Task: estimate the r2SCAN+rVV10 result for the (111) surface of K3BaHf2W2O12 (space group P-4m2).
Answer: surface formation energy 1.54 J/m^2

Task: estimate the HSE result for MgBe$_{2}$S$_{3}$ (space group Imm2).
Answer: atomic volume 16.8 A^3/atom

Q: What does r²SCAN give for V3AlB8 (space group P-6m2)?
A: The bulk modulus is 222 GPa.

Q: What does r²SCAN give for Sc$_{4}$RuGa$_{3}$ (space group P4/mmm)?
A: The modulus of elasticity in shear is 56 GPa and the E-modulus is 141 GPa.

Task: estimate the r2SCAN+rVV10 result for BaPtSe3 (space group P63/mmc).
Answer: formation energy -1.10 eV atom⁻¹

Q: What does r²SCAN give for FeSi-type ruthenium monosilicide?
A: The magnetic moment is 0.00 Bohr magnetons per atom.

Q: What does HSE06+D3 give for RaSnSeS$_{2}$ (space group Pnma)?
A: The calculated minimum direct band gap is 1.76 eV, the bandgap calculated with spin–orbit coupling (SOC) is 1.50 eV, the mass per unit volume is 6.39 g cm⁻³ and the energy above the convex hull of competing phases is -4 meV/atom.

Q: What does r2SCAN+rVV10 give for the (110) surface of CsRbTlAsTe$_{3}$ (space group P2$_{1}$3)?
A: The surface formation energy is 0.28 J/m^2.

Task: estimate the Boltzmann equation in r2SCAN result for inverse spinel Mg2SnO4 (space group Imma).
Answer: ratio of coherence conductivity κ$_{c}$ to total lattice thermal conductivity κ$_{L}$ at room temperature (BTE with the r2SCAN functional) 1.57 %, κ$_{L}$,max/κ$_{L}$,min at room temperature (r2SCAN, BTE) 1.40, lowest principal lattice thermal conductivity at room temperature from the phonon Boltzmann equation with r2SCAN force constants 20.75 W/(m K), mean phonon Γ/ω at room temperature (r2SCAN BTE) 0.85 %, lattice thermal conductivity (κ$_{xx}$ + κ$_{yy}$ + κ$_{zz}$)/3 at room temperature (r2SCAN, BTE) 23.83 W/(m K) and r²SCAN κ$_{l}$,avg at room temperature and grain size d = 20 nm 6 W/(m K)

Q: What does HSE give for LiSm2IrO6 (space group P21/c) (remark: 4f levels left out)?
A: The calculated band gap E$_{g}$ is 1.52 eV.

Q: What does HSE06 with spin-orbit coupling give for KMg$_{2}$BiSe (space group P2$_{1}$/m)?
A: The DOS effective mass of electrons in the n region is 0.23 m₀ and the calculated difference between the lowest direct and fundamental band gaps (E$_{dir}$ − E$_{g}$) is 0.02 eV.

Q: What does r2SCAN+U give for SrCrF$_{4}$ (space group I4/mcm)?
A: The mass per unit volume is 4.07 g cm⁻³ and the energy above the convex hull of competing phases is -6 meV/atom.
Experimentally, SrCrF4 (I-4c2) has a density of 4.11 g/cm³ (direct density measurement).